Simulation summary

| formula | case | method | remark | quadrupole coupling C_Q of ¹¹⁵In [MHz] |
|---|---|---|---|---|
| low-density a-InGaZnO4 model with ρ = 5.53 g·cm⁻³ | In atom (bonded to 5 O at 2.04 to 2.34 Å), defect-free quenched configuration #2 | LAK on r²SCAN geometries | such values missed their lab check, which had only other elements; a learned potential made the glass; the sign means little, as η is near 1 | -268 |